We ran r²SCAN+rVV10 on a neutral vacant Se site (site 2 of 4) in Sn2PtS2Se4 (P3m1) (periodic cell with 36 atoms) and found that its calculated widest gap near the Fermi level is 0.206 eV and its calculated gap between filled and empty levels is 0.206 eV.
When the (001) surface of CaAuAl2 (Cmcm) (10.5 Å film) is calculated with hybrid DFT (HSE06), the calculated band gap is 0.00 eV.
We ran DFT (r2SCAN) on a (110)-oriented slab of Sc2ZnGa (thickness of about 9 Å, with substitution of the outermost Ga by In) and found that its density of states within about 0.2 eV of the Fermi level is 0.803 states/eV per atom.
When the (110) surface of BaRuCoO5 (C2/c) (10.4 Å film) is calculated with DFT (PBEsol) (remark: doubtful), the surface energy is 0.68 J/m2.
When MnPd4Al5(110) (P4/mmm) (4.3 Å thick) is calculated with DFT (r2SCAN), the work function is 4.73 eV.
When Sc replacing Hf in Ti2Hf2MoC5 (R-3m) (site fraction 1/8) is calculated with DFT (PBEsol) (remark: doubtful: the cell isn't fully relaxed), the substitution energy is 0.47 eV.
We ran hybrid DFT (HSE06) on a neutral Ba self-interstitial in BaScIrO6 (P312) (periodic cell with 27 atoms) and found that its net spin moment of the cell is 8 μB and its largest spin moment on one atom is 1.508 μB.
When Se replacing Ag (5-fold site) in Ag6SiSO8 (I41/amd) (site fraction 1/12) is calculated with hybrid DFT (HSE06), the substitution energy is 0.74 eV.
When Hf replacing Mo in D019 MoCo3 (site fraction 1/6) is calculated with DFT (r2SCAN), the lattice constant a is 5.082 Å, the lattice constant c is 4.099 Å, the mean distance from the doped site to its 12 nearest neighbours is 2.590 Å and the change in volume per atom is 1.023 %.
When the (10-11) surface of KSnF3 (R-3) (10.7 Å film) is calculated with HISS, the calculated smallest direct gap is 5.129 eV.
We ran DFT (LDA) on Bi replacing Ge (site 2 of 6) in Ge6Si5C (Pm) (site fraction 1/12) (remark: doubtful: it includes the strain energy of another functional's geometry) and found that its substitution energy is 1.62 eV.
We ran PET-OMat-S (machine-learned potential) on Mn2FeGe(110) (F-43m) (4.0 Å thick) and found that its surface energy is 1.88 J/m2.
We ran HISS on NiGeP3(010) (Cc) (10.6 Å thick) and found that its density of states within about 0.2 eV of the Fermi level is 0.159 states/eV per atom.
We ran DFT (LDA) on In3GaAl2P6 (Cm) (remark: doubtful: it includes the strain energy of another functional's geometry) and found that its energy of formation is -0.37 eV/atom.
We ran hybrid DFT (HSE06) on ordered Hf0.75Zr1.25O (Imm2) and found that its energy of formation is -1.79 eV/atom.
We ran DFT (PBEsol) on the (100) surface of Ag5Al6 (C2/m) (9.3 Å film) and found that its density of states within about 0.2 eV of the Fermi level is 0.283 states/eV per atom.